First-principles data

compound & space group & system & method & calculated band gap [eV] & lab value \\
\hline
Al$_5$Ag$_2$ & #12 & on the lattice of Co2Al5 & hybrid DFT (HSE06) & 0.00 & - \\
Pt$_2$RhSc & #123 & - & DFT (r2SCAN) & 0.00 & - \\
scheelite-type SrMoO4 & I41/a & +1.5% biaxial strain in the (001) plane, other dimensions held & sX-LDA & 5.04 & - \\
In2O3 & Pnnm & - & hybrid DFT (HSE06) & 2.36 & In2O3 (cubic, Ia-3): band gap 2.8 eV \\